First-principles data

## Fe(BF4)F in C2/c, (001) surface, ending in half a plane of Fe over F
r2SCAN+U results
sphere-integrated magnetic moment of the topmost iron atoms: 3.37 μB

## La2W2Si2C(20-1) slab in C2/m, terminated by half a layer of C over La
r2SCAN results
workfunction: 2.52 eV

## PtPb3Bi(110) slab in P42/mnm, terminated by Bi over 4 Pb
r2SCAN+rVV10 results
workfunction: 3.92 eV

## ordered Hf0.5Zr0.5O2 in Cmmm, Si_Zr
r2SCAN with HSE06 band edges results
remark: further charges may be stable
zero-phonon line for electron capture in charge state +1: 4.30 eV
Franck–Condon shift for electron capture at charge +1: 1.30 eV
average vibrational quantum for electron capture by a centre of charge +1: 55 meV
lower bound on the electron–phonon coupling strength (Huang–Rhys S) for electron capture at defect charge +1: 23.6
classical electron capture barrier ΔE_b (initial charge +1): 1.74 eV
free-to-bound emission peak (radiative electron capture, initial q = +1): 3.01 eV

## Ru2Zn3Sn2(100) slab in Pnma, terminated by ZnSn (out of RuZnSn2) over RuSn (out of RuZnSn2), Zn, RuZn, RuZn, Zn, RuZnSn2, RuZnSn2 and Zn
r2SCAN results
workfunction: 4.41 eV

## GeAs2-type SiP2, O_P, site 4g at 0.17 0.3 0
r2SCAN+rVV10 with HSE06 band edges results
300 K emission peak width (FWHM) for capture of a VBM hole by the 0 charge state: 0.39 eV

## RbLiO(102) slab in Pnma, terminated by Li over Rb
r2SCAN results
E_surf: 0.44 J/m²

## BaSe2 in C2/c, As on Se's site
r2SCAN+rVV10 with HSE06 band edges results
zero-phonon line energy E_ZPL for capture of a hole by the defect with charge -1: 1.15 eV
structural relaxation energy after a defect of charge -1 captures a hole: 0.41 eV
mean phonon energy of the q → q + 1 hole-capture transition with q = -1: 17 meV
lower bound on the HR factor for hole capture at charge -1: 24.2
ΔE_b (classical, nonradiative hole capture, q = -1): 0.34 eV
emission maximum assuming radiative hole capture by a center of charge -1: 0.74 eV